First-principles data

Within r2SCAN+rVV10, KPuSnS3 [P2_1/m, No. 11] is found to have an in-plane hole effective mass m*_h,∥ of 1.3 m0, a hole DOS effective mass of 2.7 m0, an effective density of states in the valence band at 300 K of 1.1e+20 cm^-3, an energy separation to the next valence band of the same spin of 0.16 eV and an energy offset to the valence-band maximum of the other spin channel of 0.88 eV. Within r2SCAN+U, Mn(HF2)2 [Fddd, No. 70] is found to have an antiferromagnetic-to-paramagnetic transition temperature of 16 K, a T_MF of 26 K, a Curie-Weiss temperature θ_CW of -30 K, a bandwidth of spin-wave excitations of 2.9 meV, a largest spin-wave velocity of 1.1 km/s and a slowest magnon speed of 0.59 km/s. Na2SbBr5 [C2, No. 5] was studied in r2SCAN+rVV10, where its nearest-neighbour bond length d(Sb–Br) equals 2.65 angstrom and its nearest-neighbour bond length d(Na–Br) equals 2.87 angstrom. SrAu4Al [Cmcm] was studied in DFT (r2SCAN), where its maximum ρλ over the transport axes equals 26.8 ×10⁻¹⁶ Ω m². Within DFT (r2SCAN), CaRhAs2 [Pnma, No. 62] is found to have an imaginary dielectric function ε_2 (interband only) at 0.5 eV of 20, an imaginary dielectric function ε_2 (interband only) at 0.75 eV of 15, an imaginary dielectric function ε_2 (interband only) at 1 eV of 23, an imaginary dielectric function ε_2 (interband only) at 1.25 eV of 20, an imaginary dielectric function ε_2 (interband only) at 1.5 eV of 14 and an imaginary dielectric function ε_2 (interband only) at 2 eV of 15. Within r2SCAN+U, Ac2MgFeO6 [C2/m, No. 12] is found to have a site-projected magnetic moment of Fe of 3.33 μB. Ca2AgGa5 [Cmcm, No. 63] was studied in DFT (r2SCAN), where its bare Drude plasma energy equals 3.87 eV, its minimum principal-axis bare plasma energy ħω_p,min equals 2.61 eV, its lowest plasmon energy equals 12.50 eV, its localized surface plasmon resonance quality factor −ε_1/ε_2 at 633 nm equals 0.18, its solar absorptivity of the opaque material equals 37 % and its T_vis of a 10 nm film equals 18 %. Within r2SCAN+U shifted to the HSE06 gap, MnGe(SO4)3 [R3c, No. 161] is found to have a lowest photon energy with direct absorption coefficient α_dir ≥ 1 μm⁻¹ of 5.37 eV, a calculated absorption onset energy minus bandgap of 1.69 eV, a lowest photon energy with direct absorption coefficient α_dir ≥ 10 μm⁻¹ of 6.82 eV, a direct absorption coefficient at 589 nm of 0.00 per μm and an ideal PCE at 0.5 μm absorber thickness (direct transitions only) of 0.1 %. Within r2SCAN+U, MnSnF6 [R-3] is found to have a principal EFG component V_zz at the F site of 13.0 ×10²¹ V/m² and an asymmetry parameter of the electric field gradient at F of 0.16. Within DFT (r2SCAN), La4CO2S [P2/m, No. 10] is found to have a bandwidth of hyperbolic dispersion of 0.00 eV and a ⟨ε_2^inter⟩ (800–2500 nm) of 5.5. Within r2SCAN+rVV10, La4ReBr5 [C2/m, No. 12] is found to have a g(E_F) of 0.48 per eV per atom. Within r2SCAN shifted to the HSE06 gap, PbCu2(SeO3)2Br2 [Cmcm, No. 63] is found to have a refractive index along the a axis at 589 nm of 2.27, a real part of the refractive index for E ∥ b at 589 nm of 2.23 and a n (E ∥ c, λ = 589 nm) of 1.93.